First-principles data

compound	symmetry	functional	reflectance dip wavelength [nm]	reflectivity at the dip wavelength [%]
Sr₂Cu₄Sn₃Ge	P-4m2, tetragonal	r2SCAN	490	30